DFT results

At the PET-MAD-S 1.6 (machine-learned potential) level, rhombohedral ordered Ga0.5Al0.5BN2 (R3m) shows a bulk modulus of 262 GPa.
According to DFT (PBEsol), monoclinic Mg2ZrTaN4 (P2/m) has a bulk modulus of 208 GPa.
According to SevenNet-0+D3(BJ) (machine-learned potential), GaSeI (P21/m) has a bulk modulus of 15 GPa.
According to Stillinger-Weber (force field), Zn6S2SeTe3 (P3m1) has a bulk modulus of 89 GPa.
At the DFT (PBEsol) level, tetragonal YGe2NbO8 (I-4) shows a bulk modulus of 205 GPa.
At the r2SCAN meta-GGA level, monoclinic ordered Sn0.25Ge0.75S0.25Te0.75 (Pm) shows a bulk modulus of 30 GPa.
At the HSE06+D3(BJ) level, monoclinic ordered In0.5Ga0.5Te0.25Se0.25S0.5 (Cm) shows a bulk modulus of 33 GPa.
According to DFT (PBEsol), GaAlWO6 (P-31c) has a bulk modulus of 202 GPa.
According to DFT (PBEsol), Ti2NbSn (Ama2) has a bulk modulus of 139 GPa.
At the MACE-MPA-0 (machine-learned potential) level, Ca4IrRh3Ag2 (Cm) shows a bulk modulus of 67 GPa.
At the DFT (PBEsol) level, Rb3I2Cl (Cmcm) shows a bulk modulus of 11 GPa.
At the DFT-LDA level, Zr3TaN (Pm-3m) shows a bulk modulus of 175 GPa.
At the PET-OMAD-S (machine-learned potential) level, orthorhombic ordered Zr0.25Ti0.75TaSi (Amm2) shows a bulk modulus of 155 GPa.
At the HSE06 hybrid DFT level, cubic TiAuGa (F-43m) shows a bulk modulus of 134 GPa.
According to DFT (PBEsol), orthorhombic Sc3Te (Cmcm) has a bulk modulus of 71 GPa.
According to r2SCAN meta-GGA, tetragonal germanium phosphide has a bulk modulus of 86 GPa.